First-principles data

## a shorted capacitor of wurtzite AlN (0001) between Al(111) electrodes, 8 cation planes thick, fcc Al strained to fit the film, abrupt single-domain model, polarized from bottom to top, with one N vacancy in the layer of cation plane 2 from the bottom, one per 58 Å², neutral cell
r²SCAN+rVV10 results
remark: not checked against measurements; an electrode reconstructed
distance of the closest nitrogen atom from the vacancy site in the optimised geometry: 2.93 Å
distance of the closest aluminum atom from the vacancy site in the optimised geometry: 1.88 Å